First-principles data

When Au2HfSe3 [C2/m] is calculated with DFT-HSE06, the mean distance from the Au site to its 7 nearest neighbours is 2.879 Å.